{"compound": "ferroelectric orthorhombic HfO₂", "system": "Sr-Y pair (Sr_Hf–Y_Hf), charge 0, spin 1/2, about C1 symmetry, nucleus: Hf with 7 O at 2.06 to 2.27 Å, 2.1 Å from the atom with the most spin", "method": "PBEsol on HSE06 geometries", "remark": "a lower, rearranged state exists; the electron may be partly the host's own; the isotropic part lacks core polarization", "A_iso(¹⁷⁷Hf) [MHz]": -15.1, "¹⁷⁷Hf anisotropic hyperfine parameter b (A∥ = a + 2b) [MHz]": -0.44}